DFT results

formula & space group & system & method & remark & result \\
\hline
CsCl-type RuSi & - & r2SCAN-relaxed structure & r2SCAN + spin-orbit coupling & - & ballistic conductance per area (across the (001) plane) 0.418 ×10¹⁵ S/m²; ballistic conductance per area (across the (110) plane) 0.409 ×10¹⁵ S/m²; ballistic conductance per area (across the (111) plane) 0.413 ×10¹⁵ S/m² \\
orthorhombic Li2La2Ge3 & Cmcm, No. 63 & crystal structure from r2SCAN, cell edges a, c, b in order of increasing length & r2SCAN + spin-orbit coupling & - & ballistic conductance per area (across the (111) plane) 0.107 ×10¹⁵ S/m² \\
orthorhombic NbRhSi & Pnma, No. 62 & after r2SCAN structural relaxation, unit cell with b < a < c & r2SCAN + spin-orbit coupling & - & ballistic conductance per area (across the (001) plane) 0.133 ×10¹⁵ S/m²; ballistic conductance per area (across the (100) plane) 0.139 ×10¹⁵ S/m²; ballistic conductance per area (across the (010) plane) 0.163 ×10¹⁵ S/m²; ballistic conductance per area (across the (110) plane) 0.154 ×10¹⁵ S/m²; ballistic conductance per area (across the (101) plane) 0.135 ×10¹⁵ S/m²; ballistic conductance per area (across the (011) plane) 0.160 ×10¹⁵ S/m² \\
Nb5N6 & P63/mcm & r2SCAN structure & r2SCAN + spin-orbit coupling & - & ballistic conductance per area (across the (0001) plane) 0.445 ×10¹⁵ S/m²; ballistic conductance per area (across the (10-10) plane) 0.358 ×10¹⁵ S/m²; ballistic conductance per area (across the (11-20) plane) 0.358 ×10¹⁵ S/m²; ballistic conductance per area (across the (10-11) plane) 0.393 ×10¹⁵ S/m² \\
tetragonal YPd2Si2 & I4/mmm, No. 139 & - & HSE06 & not checked against measurements & ballistic conductance per area (across the (001) plane) 0.816 ×10¹⁵ S/m²; ballistic conductance per area (across the (100) plane) 0.553 ×10¹⁵ S/m²; ballistic conductance per area (across the (110) plane) 0.536 ×10¹⁵ S/m²; ballistic conductance per area (across the (101) plane) 0.617 ×10¹⁵ S/m²; ballistic conductance per area (across the (111) plane) 0.562 ×10¹⁵ S/m²; ballistic conductance per area (mean over all planes) 0.659 ×10¹⁵ S/m² \\
CaSi2 & I41/amd & r2SCAN structure & LAK & - & ballistic conductance per area (across the (001) plane) 0.243 ×10¹⁵ S/m²; ballistic conductance per area (across the (100) plane) 0.353 ×10¹⁵ S/m²; ballistic conductance per area (across the (110) plane) 0.392 ×10¹⁵ S/m²; ballistic conductance per area (across the (101) plane) 0.346 ×10¹⁵ S/m²; ballistic conductance per area (across the (111) plane) 0.388 ×10¹⁵ S/m² \\
hexagonal WRh3 & P6_3/mmc, No. 194 & - & RPBE & not checked against measurements & ballistic conductance per area (across the (0001) plane) 0.757 ×10¹⁵ S/m²; ballistic conductance per area (across the (10-10) plane) 0.626 ×10¹⁵ S/m²; ballistic conductance per area (across the (11-20) plane) 0.619 ×10¹⁵ S/m²; ballistic conductance per area (across the (10-11) plane) 0.770 ×10¹⁵ S/m²; ballistic conductance per area (mean over all planes) 0.718 ×10¹⁵ S/m² \\
LaHg3 & P63/mmc & r2SCAN structure & r2SCAN & - & ballistic conductance per area (across the (0001) plane) 0.487 ×10¹⁵ S/m²; ballistic conductance per area (across the (10-10) plane) 0.489 ×10¹⁵ S/m²; ballistic conductance per area (across the (11-20) plane) 0.498 ×10¹⁵ S/m²; ballistic conductance per area (across the (10-11) plane) 0.485 ×10¹⁵ S/m² \\
orthorhombic Ni2Si & - & - & TASK & not checked against measurements & ballistic conductance per area (across the (111) plane) 0.674 ×10¹⁵ S/m²; ballistic conductance per area (mean over all planes) 0.662 ×10¹⁵ S/m² \\
LiZrSe2 & P-3m1 & r2SCAN structure & HSE06 & the lattice has imaginary phonons at 295 K in one or more functionals & ballistic conductance per area (across the (0001) plane) 0.171 ×10¹⁵ S/m²; ballistic conductance per area (across the (10-10) plane) 0.517 ×10¹⁵ S/m²; ballistic conductance per area (across the (11-20) plane) 0.515 ×10¹⁵ S/m²; ballistic conductance per area (across the (10-11) plane) 0.464 ×10¹⁵ S/m² \\
tetragonal CaPd2As2 & I4/mmm, No. 139 & r2SCAN-relaxed structure & HSE06 & - & ballistic conductance per area (across the (001) plane) 0.603 ×10¹⁵ S/m²; ballistic conductance per area (across the (100) plane) 0.463 ×10¹⁵ S/m²; ballistic conductance per area (across the (110) plane) 0.469 ×10¹⁵ S/m²; ballistic conductance per area (across the (101) plane) 0.488 ×10¹⁵ S/m²; ballistic conductance per area (across the (111) plane) 0.476 ×10¹⁵ S/m² \\
orthorhombic AuGa & Pnma, No. 62 & after r2SCAN structural relaxation, unit cell with b < a < c & r2SCAN + spin-orbit coupling & - & ballistic conductance per area (across the (111) plane) 0.555 ×10¹⁵ S/m² \\
hexagonal Ti5Ge3 & P6_3/mcm, No. 193 & r2SCAN-relaxed structure & r2SCAN & - & ballistic conductance per area (across the (0001) plane) 0.380 ×10¹⁵ S/m²; ballistic conductance per area (across the (10-10) plane) 0.263 ×10¹⁵ S/m²; ballistic conductance per area (across the (11-20) plane) 0.263 ×10¹⁵ S/m²; ballistic conductance per area (across the (10-11) plane) 0.355 ×10¹⁵ S/m² \\
cubic CdPd3O4 & Pm-3n, No. 223 & r2SCAN-relaxed structure & LAK & it has a gap, or nearly one, in some functional, so may be no metal & ballistic conductance per area (across the (001) plane) 0.0577 ×10¹⁵ S/m²; ballistic conductance per area (across the (110) plane) 0.0599 ×10¹⁵ S/m²; ballistic conductance per area (across the (111) plane) 0.0604 ×10¹⁵ S/m² \\
orthorhombic Ta2NiS5 & Cmcm, No. 63 & r²SCAN geometry, a < b < c setting & PBEsol & without dispersion, so weakly bound layers or chains may lie too far apart; it has a gap, or nearly one, in some functional, so may be no metal & ballistic conductance per area (across the (001) plane) 0.0297 ×10¹⁵ S/m²; ballistic conductance per area (across the (100) plane) 0.0893 ×10¹⁵ S/m²; ballistic conductance per area (across the (010) plane) 0.0110 ×10¹⁵ S/m²; ballistic conductance per area (across the (110) plane) 0.0864 ×10¹⁵ S/m²; ballistic conductance per area (across the (101) plane) 0.0875 ×10¹⁵ S/m²; ballistic conductance per area (across the (011) plane) 0.0221 ×10¹⁵ S/m² \\
tetragonal Nb5Cu4Si4 & I4/m, No. 87 & r2SCAN-relaxed structure & HSE06 & - & ballistic conductance per area (across the (001) plane) 0.299 ×10¹⁵ S/m²; ballistic conductance per area (across the (100) plane) 0.243 ×10¹⁵ S/m²; ballistic conductance per area (across the (110) plane) 0.246 ×10¹⁵ S/m²; ballistic conductance per area (across the (101) plane) 0.294 ×10¹⁵ S/m²; ballistic conductance per area (across the (111) plane) 0.289 ×10¹⁵ S/m² \\
cubic ZrCu2Cd & Fm-3m, No. 225 & r2SCAN-relaxed structure & r2SCAN + spin-orbit coupling & - & ballistic conductance per area (across the (001) plane) 0.449 ×10¹⁵ S/m²; ballistic conductance per area (across the (110) plane) 0.472 ×10¹⁵ S/m²; ballistic conductance per area (across the (111) plane) 0.490 ×10¹⁵ S/m² \\
Ni5Ga3 & Cmmm & with the a axis shorter than b & TASK & not checked against measurements & ballistic conductance per area (across the (001) plane) 0.592 ×10¹⁵ S/m²; ballistic conductance per area (across the (100) plane) 0.649 ×10¹⁵ S/m²; ballistic conductance per area (across the (010) plane) 0.494 ×10¹⁵ S/m²; ballistic conductance per area (across the (110) plane) 0.577 ×10¹⁵ S/m²; ballistic conductance per area (across the (101) plane) 0.597 ×10¹⁵ S/m²; ballistic conductance per area (across the (011) plane) 0.584 ×10¹⁵ S/m² \\
orthorhombic TaRuTe4 & Pmn2_1, No. 31 & r²SCAN geometry, a < b < c setting & LAK & without dispersion, so weakly bound layers or chains may lie too far apart & ballistic conductance per area (across the (001) plane) 0.0591 ×10¹⁵ S/m²; ballistic conductance per area (across the (100) plane) 0.261 ×10¹⁵ S/m²; ballistic conductance per area (across the (010) plane) 0.0842 ×10¹⁵ S/m²; ballistic conductance per area (across the (110) plane) 0.251 ×10¹⁵ S/m²; ballistic conductance per area (across the (101) plane) 0.252 ×10¹⁵ S/m²; ballistic conductance per area (across the (011) plane) 0.0788 ×10¹⁵ S/m² \\
δ-YH2 & Fm-3m, No. 225 & r2SCAN-relaxed structure & r2SCAN + spin-orbit coupling & - & ballistic conductance per area (across the (001) plane) 0.457 ×10¹⁵ S/m²; ballistic conductance per area (across the (110) plane) 0.493 ×10¹⁵ S/m²; ballistic conductance per area (across the (111) plane) 0.524 ×10¹⁵ S/m² \\
BaTiSe3 & P63/mmc & r2SCAN structure & LAK & without dispersion, so weakly bound layers or chains may lie too far apart; its Fermi surface is small, so slight doping could change this greatly & ballistic conductance per area (across the (0001) plane) 0.0556 ×10¹⁵ S/m²; ballistic conductance per area (across the (10-10) plane) 0.0364 ×10¹⁵ S/m²; ballistic conductance per area (across the (11-20) plane) 0.0366 ×10¹⁵ S/m²; ballistic conductance per area (across the (10-11) plane) 0.0476 ×10¹⁵ S/m² \\
TiNiAs & Pnma & r2SCAN structure, axes b < a < c & PBEsol & - & ballistic conductance per area (across the (001) plane) 0.336 ×10¹⁵ S/m²; ballistic conductance per area (across the (100) plane) 0.434 ×10¹⁵ S/m²; ballistic conductance per area (across the (010) plane) 0.298 ×10¹⁵ S/m²; ballistic conductance per area (across the (110) plane) 0.334 ×10¹⁵ S/m²; ballistic conductance per area (across the (101) plane) 0.403 ×10¹⁵ S/m²; ballistic conductance per area (across the (011) plane) 0.302 ×10¹⁵ S/m² \\
orthorhombic YNiC2 & Amm2, No. 38 & r²SCAN geometry, a < b < c setting & r2SCAN + spin-orbit coupling & the lattice has imaginary phonons at 295 K in one or more functionals & ballistic conductance per area (across the (001) plane) 0.185 ×10¹⁵ S/m²; ballistic conductance per area (across the (100) plane) 0.573 ×10¹⁵ S/m²; ballistic conductance per area (across the (010) plane) 0.277 ×10¹⁵ S/m²; ballistic conductance per area (across the (110) plane) 0.458 ×10¹⁵ S/m²; ballistic conductance per area (across the (101) plane) 0.498 ×10¹⁵ S/m²; ballistic conductance per area (across the (011) plane) 0.246 ×10¹⁵ S/m² \\
hexagonal Ir6Sn5B2 & P-62m, No. 189 & r2SCAN-relaxed structure & r2SCAN & - & ballistic conductance per area (across the (0001) plane) 0.337 ×10¹⁵ S/m²; ballistic conductance per area (across the (10-10) plane) 0.222 ×10¹⁵ S/m²; ballistic conductance per area (across the (11-20) plane) 0.229 ×10¹⁵ S/m²; ballistic conductance per area (across the (10-11) plane) 0.278 ×10¹⁵ S/m² \\